{"compound": "w-AlN", "system": "complex formed by an O-for-N substitution and a Sc-for-Al substitution, charge 0, spin 1/2, about C1 symmetry, nucleus: Al with 4 N at 1.87 to 1.91 Å, 3.0 Å from the atom with the most spin", "method": "HSE06", "remark": "the isotropic part lacks core polarization", "²⁷Al isotropic hyperfine coupling constant [MHz]": -6.92, "axial part b of the aluminum-27 hyperfine interaction (A∥ = A_iso + 2b) [MHz]": 3.73}
{"compound": "alpha-Al2O3", "space_group": "R-3c", "system": "Hf on Al's site next to La on Al's site, charge +2, spin 1/2, about C1 symmetry, nucleus: Al with 6 O at 1.77 to 2.23 Å, 2.23 Å from the atom with the most spin", "method": "HSE06", "remark": "the isotropic part lacks core polarization", "²⁷Al isotropic hyperfine coupling constant [MHz]": -19.9, "axial part b of the aluminum-27 hyperfine interaction (A∥ = A_iso + 2b) [MHz]": 0.35}